Calculated properties

We ran optB88-vdW//rev-vdW-DF2 on CHCHCHCHCHO* → CHCHCHCCHO* + H* on Ir(111) (remark: not checked against measurements) and found that its ΔE_rxn (species adsorbed separately) is -0.19 eV.
When a surface Si atom (bonded to 3 Si, and to S of the adsorbate; 0.5 Å below the adsorbate-free surface's top heavy atom; one of 2 alike) beside adsorbed atomic S on bare Si(100) slab with p(2×2) dimer buckling (coverage 0.85 per nm²) is calculated with r2SCAN ΔSCF on r2SCAN+rVV10 geometries (remark: its lab check passed, but had no case like this), the EB(Si 2p3/2) (adsorbate-free surface E_vac = 0, calibrated to one experimental line) is 104.40 eV, the Si 2p3/2 BE shift from the substrate signal is 0.16 eV, the initial-state contribution to the Si 2p3/2 core-level shift relative to the substrate peak is 0.11 eV and the final-state term of ΔEB(Si 2p3/2) relative to the substrate peak is 0.05 eV.
We ran r2SCAN on r2SCAN+rVV10 geometries on a C atom (bonded to 3 H and C; one of 4 alike) of intact adsorbed Zr(NEtMe)4 on clean (0001)-oriented α-Al2O3 surface (coverage 0.73 per nm²) and found that its Bader atomic charge q(C) in the electronic ground state is -0.03 e, its q_Bader(C) with the core hole (hole charge included) is -1.11 e, its number of electrons gained by the adsorbate on core-hole formation from Bader analysis, which overestimates the charge transfer is 0.10 and its highest minus lowest initial-state C 1s core-level shift (CLS) among like atoms is 0.40 eV.
We ran r2SCAN on r2SCAN+rVV10 geometries on a slab model of the tetragonal HfO2 (101) surface (P42/nmc, free-standing, 6 cation layers) (indexed on a 3.6 × 3.6 × 5.2 Å cell, bare, doped with 2 Dy for Hf and 1 O vacancy per 45 Å² cell, dopants in the outermost cation layer) (remark: not checked against measurements; the doped film is only metastable) and found that its solution energy (taking up bixbyite Dy2O3 and giving off monoclinic HfO2) is -0.869 eV per Dy and its change in vacuum-level discontinuity on dopant incorporation (surface near the dopants minus remote surface) is -0.08 eV.
We ran HSE06 on an O vacancy holding one H in amorphous In-Ga-Zn oxide (In:Ga:Zn = 1:4:1) (remark: a learned potential made the glass; not checked against measurements) and found that its σ(Em,min) over sites, metal-bound H → OH, q = +1 is 0.16 eV and its site-to-site variation (standard deviation) of the lowest single-step migration energy, H moving among metals at charge +1 is 0.75 eV.
When the gas-phase ion-pair formation e⁻ + RhF(OH) → RhF⁺ + OH⁻ + e⁻ is calculated with B2GP-PLYP-D3(BJ)//ωB97X-D3(BJ) (remark: not checked against measurements), the 0 K thermochemical limit for the reaction is 10.82 eV.
When the elementary step cyclo[CH(SiI3)CHCHCHCH]_ads → Cp_ads + SiI3_ads at the nickel/silicon-terminated NiSi(111) surface is calculated with harmonic transition-state theory on RPBE//rev-vdW-DF2, the log10 of the forward rate constant in s⁻¹ at 200 °C is 6.1, the log10 of the forward rate constant in s⁻¹ at 300 °C is 7.4, the log10 of the forward rate constant in s⁻¹ at 400 °C is 8.3, the lg(k_rev/s⁻¹) at 300 °C, site-normalised, unit coverages is 0.2 and the log10 of the probability of reaction per surface impingement from the gas at 300 °C is -8.8.
When adsorbed cyclo[CH2CH2CH2CH2CH2] on the Si-terminated PtSi(011) surface (axes b < a < c) is calculated with detailed balance with unit sticking on rev-vdW-DF2 (remark: this method missed its lab check on binding energies), the log10 of the desorption rate constant in s⁻¹ at 200 °C is 11.7, the log10 of the desorption rate constant in s⁻¹ at 300 °C is 12.3 and the log10 of the desorption rate constant in s⁻¹ at 400 °C is 12.7.